Simulation summary

crystal & space group & case & method & work function Φ [eV] \\
\hline
La2RuRh3P4 & P-4m2 & (100) surface, ending in LaRuRhP2 over LaRh2P2 & r2SCAN meta-GGA & 4.0 \\
ZrCuGa2 & P4/mmm & (100) surface, ending in ZrGa over CuGa & r2SCAN meta-GGA & 3.7 \\
LiYGa4 & P-6m2 & (0001) surface, ending in half a plane of Li over Ga & r2SCAN meta-GGA & 3.4 \\
(301)-oriented tetragonal Co-Pd compound CoPd8 surface & I4/mmm & CoPd8-terminated, with CoPd8 beneath & r2SCAN meta-GGA & 5.1 \\